First-principles data

At the PBEsol level, Cd_Li in LiLa2FeO6 (lithium lanthanum iron oxide) (R-3) (1 of 4 replaced) (remark: not the ground state) shows a calculated maximum bandgap in the neighbourhood of the Fermi energy of 0.797 eV and a calculated HOMO-LUMO energy gap ΔE_HL of 0.000 eV.

According to HSE06, neutral Sc_In in Sc10In3Te3 (scandium indium telluride) (P-62m) (pure-element reservoirs, 32-atom supercell) (remark: doubtful: it includes the strain energy of another functional's geometry) has a formation energy of 2.36 eV.